First-principles data

Calculations on W on Ga's site in beta-Ga2O3 [C2/m] (charge 0, spin 3/2, on the Ga site with 6 O at a mean 2.00 Å, about Cs symmetry, nucleus: Ga with 6 O at 1.92 to 2.08 Å, 3.1 Å from the atom with the most spin, mean of 2 alike) with PBEsol on HSE06 geometries yield a ⁶⁹Ga nuclear quadrupole coupling eQV_zz/h of -6.74 MHz and a Voronoi spin population of the atom of 0.018 electrons.